aluminum nitride AlN (P6₃mc, #186), recoiling Al atom, wurtzite structure, bonded to 4 N, 192-atom cell at 0 K, kicked about 3° off the line of one of its bonds, away from that neighbour, 67° from pointing at a bonded neighbour, 72° from the c axis, on a line that passes 1.3 Å from the Al atom 4.2 Å ahead
functional: r2SCAN molecular dynamics
greatest kinetic energy of any other atom (after a recoil of 11.9 eV): 3.2 eV
greatest kinetic energy of any other atom (after a recoil of 14.3 eV): 3.4 eV
greatest kinetic energy of any other atom (after a recoil of 17.2 eV): 3.6 eV
greatest kinetic energy of any other atom (after a recoil of 20.6 eV): 3.9 eV
greatest kinetic energy of any other atom (after a recoil of 24.8 eV): 4.7 eV
greatest kinetic energy of any other atom (after a recoil of 27.1 eV): 2.7 eV